| compound | space group | system | method | remark | lowest optical phonon at the zone centre (negative if imaginary) [cm⁻¹] |
|---|---|---|---|---|---|
| Sc2RuFeO6 | Pmm2 | - | PET-OMat-S (machine-learned potential) | doubtful: it relaxed to a cell whose proportions differ from the given one's by over 8% | -188.8 |
| Ti2NbCo8Cu | Pmm2 | - | MACE-MPA-0 (machine-learned potential) | - | 46.39 |
| ordered In0.5Ga0.5Se | P6_3mc | - | SevenNet-l3i5+D3(BJ) (machine-learned potential) | - | 16.96 |
| trigonal tellurium | - | biaxially strained by -0.5% in the (0001) plane | DFT-PBEsol | - | 81.69 |
| TaNb3C4 | R-3m | - | MACE-MPA-0 (machine-learned potential) | - | 93.43 |
| Cu3Sn | P63/mmc | -1.5% uniaxial strain along [1-100] | MACE-MPA-0 (machine-learned potential) | - | 78.34 |
| Li2MgNb2O7 | I4/mmm | - | SevenNet-l3i5 (machine-learned potential) | - | -251.3 |
| InGa2P2As | P3m1 | - | DFT-PBEsol | - | 44.75 |